Calculated properties

With rVV10, we obtain for monoclinic Mo₂W₃S₇Se₃ (Cm) an average volume per atom of 19.4 Å3/atom. With PET-OMat-S (machine-learned potential), we obtain for orthorhombic iron palladium sulfide (FePd₂S₂) (Ibam) an average volume per atom of 14.5 Å3/atom. With DFT (r2SCAN), we obtain for tetragonal intermetallic ScTaAu₈ (P4/m) an average volume per atom of 17.5 Å3/atom. With DFT (r2SCAN), we obtain for tetragonal intermetallic Ta₅W₃ (P4/mmm) an average volume per atom of 17.1 Å3/atom. With PET-OMat-S (machine-learned potential), we obtain for Nb6SnGeC2 (Amm2) an average volume per atom of 15.8 Å3/atom. With DFT-LDA, we obtain for Ru3Pt5Al8 (Pm-3m) an average volume per atom of 13.4 Å3/atom. With TM, we obtain for trigonal TaBaSbO₆ (P312) an average volume per atom of 15.8 Å3/atom. With DFT (r2SCAN), we obtain for rhombohedral V₂PbSrBaO₈ (R3m) an average volume per atom of 15.1 Å3/atom. With hybrid DFT (HSE06), we obtain for tetragonal intermetallic NbTa₈ (I4/mmm) an average volume per atom of 18.1 Å3/atom. With DFT (PBEsol), we obtain for fcc RuH an average volume per atom of 7.7 Å3/atom. Calculations on tetragonal intermetallic Zr₃Co₂Ag (P4/mmm) with MACE-MPA-0 (machine-learned potential) yield an average volume per atom of 17.6 Å3/atom. With PET-MAD-S 1.6 (machine-learned potential), we obtain for Li2PbF6 (P-31m) an average volume per atom of 11.3 Å3/atom. With r2SCAN+rVV10, we obtain for Ni6Zn8Ga (R-3) an average volume per atom of 13.3 Å3/atom. With r2SCAN+SOC, we obtain for tetragonal intermetallic ZrPdAg (I4mm) an average volume per atom of 18.0 Å3/atom. Calculations on Hf3Cr3As2P (P-6) with hybrid DFT (HSE06) yield an average volume per atom of 14.9 Å3/atom. With DFT (PBEsol), we obtain for triclinic Sc₄TeS₃Se (P1̄) an average volume per atom of 20.6 Å3/atom. Calculations on tetragonal intermetallic YAu₂Ga₂ (P4/nmm) with DFT (PBEsol) yield an average volume per atom of 19.2 Å3/atom. With hybrid DFT (HSE06), we obtain for monoclinic intermetallic Ru₄NiAl₅ (C2/m) an average volume per atom of 12.9 Å3/atom. Calculations on Ni7Cu2 (P-31m) with DFT (r2SCAN) (remark: doubtful) yield an average volume per atom of 10.7 Å3/atom. Calculations on LaNiPt3Ga6 (P-6m2) with SevenNet-0 (machine-learned potential) yield an average volume per atom of 17.2 Å3/atom. With DFT (PBEsol), we obtain for orthorhombic cobalt nickel boride (CoNi₂B) (Cmcm) an average volume per atom of 9.1 Å3/atom. With PET-OMat-S (machine-learned potential), we obtain for cubic intermetallic RhNiAl₂ (Fm3̄m) an average volume per atom of 12.9 Å3/atom. With hybrid DFT (HSE06), we obtain for monoclinic francium mercury arsenide (Fr₄HgAs₂) (C2/m) an average volume per atom of 50.8 Å3/atom. Calculations on Cs2O8IBr (I-4m2) with hybrid DFT (HSE06) yield an average volume per atom of 22.1 Å3/atom.